Task: estimate the PBEsol result for GaBP2 in P-4m2 (remark: doubtful: the cell and its end members may not have kept one structure).
Answer: energy relative to the composition-weighted average of BP and GaP in their F-43m forms 218.0 meV per atom

Q: What does LDA give for Ga3BP4 in P-43m (remark: doubtful: it includes the strain energy of another functional's geometry)?
A: The energy relative to the composition-weighted average of BP and GaP in their F-43m forms is 132.0 meV per atom.